First-principles data

formula & space group & system & method & remark & compression modulus [GPa] \\
\hline
Rh₅NiAl₆ & Cmmm & - & SevenNet-l3i5 (machine-learned potential) & - & 191 \\
NTe & Cmcm & started as Cmcm & rev-vdW-DF2 & - & 37 \\
VFeNi4 & Cmmm & - & r2SCAN meta-GGA & doubtful & 203 \\
MgZnTe₂O₈ & P2 & - & GGA-PBEsol & - & 139 \\